Calculated properties

With LAK on r²SCAN geometries, we obtain for an O atom (bonded to 1 In, 2 Ga and 1 Zn; 2.93 Å from the defect) at an O vacancy holding two H (charge +2; as one H on metal and a hydroxyl; the missing O was bonded to 2 Ga and 1 Zn; nearest metals Ga at 1.8 Å, Ga at 1.9 Å, Zn at 2.5 Å, Zn at 3.9 Å and Ga at 3.9 Å) in amorphous form of InGaZnO4 (remark: such values missed their lab check; a learned potential made the glass) a ¹⁷O NMR quadrupolar coupling parameter C_Q of 2.94 MHz.

With LDA, we obtain for TiO2 in the rutile structure with Ti partially replaced by Al and Ta (1 and 1, respectively, in 8 formula units) ((110) film, +2% biaxial misfit strain, most stable of the configurations tested, P1 phase, ideal rutile frame with a ≤ b) (remark: not checked against measurements; for one orientation of the dopants; the cell is polar, so this may be a frozen ferroelectric's response; undoped rutile TiO2 comes out much too soft; includes local shifts around the defects) an ionic polarisation using formal charges of 12.2 μC/cm2.

With r²SCAN+rVV10, we obtain for one O2 molecule on free-standing pristine monolayer 1H-MoS2 (noncovalently adsorbed) a total spin magnetic moment of 2 μB.

With r²SCAN ΔSCF on r²SCAN+rVV10 geometries, we obtain for a Ga atom (in CH3Ga; bonded to C, and to 2 N and Al of the surface) of reacted GaMe3 (split into CH3Ga (on Al and N) and 2 × CH3 (on Al)) on bare AlN(10-10) (coverage 1.08 per nm²) (remark: not checked against measurements; other products may be lower) a Ga 2p3/2 XPS chemical shift vs. Ga bonded to 3 C in gas-phase TMGa of -0.18 eV, an initial-state part of the Ga 2p3/2 shift (relative to Ga bonded to 3 C in gaseous GaMe3) of 1.30 eV and a final-state (screening) part of the Ga 2p3/2 shift (relative to Ga bonded to 3 C in gaseous GaMe3) of -1.48 eV.

With PBE0-D3(BJ), we obtain for the gas-phase reaction SiH2Br2 + H2O → SiH2Br(OH) + HBr (remark: not checked against measurements; the barrier from the reactants' complex may be much higher) a single-step enthalpy of the transition state relative to separated reactants at 298 K of 40.3 kJ mol⁻¹ and a ΔS‡ (298 K, 1 bar), one step, relative to separated reactants of -148 J/(mol K).

Calculations on magnesium- and tantalum-codoped wurtzite AlN, with 25% and 12.5% of cation sites occupied, respectively ((0001) layer biaxially strained by -3%, one quasi-random Al30Mg12Ta6N48 structure, one polar domain) with GGA-PBEsol (remark: not checked against measurements) yield a piezoelectric coefficient e33 of 1.31 C/m2, a piezoelectric coefficient e31 of -0.73 C/m2, a piezoelectric coefficient e15 of -0.55 C/m2 and a thin-film piezoelectric stress constant e31,f (clamped) of -1.24 C/m2.

With harmonic transition-state theory on optB88-vdW//rev-vdW-DF2, we obtain for Cu(111): cyclo[CH(O)CH2CH2CHCHCH2CH2CH]* → cyclo[C(O)CH2CH2CHCHCH2CH2CH]* + H* (remark: the same calculation in rev-vdW-DF2 missed its lab check on barriers) a decadic logarithm of the forward rate coefficient in s⁻¹ at 200 °C of 6.3, a decadic logarithm of the forward rate coefficient in s⁻¹ at 300 °C of 7.5, a decadic logarithm of the forward rate coefficient in s⁻¹ at 400 °C of 8.4 and a log10 of the reverse rate constant in s⁻¹ at 300 °C, per site at unit coverages of 3.6.

With HISS, we obtain for interstitial carbon near the 4H-SiC(11-20)/SiO2 interface (4.7 Å into the amorphous SiO2 from interface 1, bonded to 2 O + 1 Si at charge +2, bonded to 1 O + 2 Si at charge -2, Fermi level at the VBM of 4H-SiC, against graphite) (remark: one site in one model; includes a wider rearrangement of the stack; not converged with the cell's size; not checked against measurements) an E_form(q = +2) of 1.17 eV.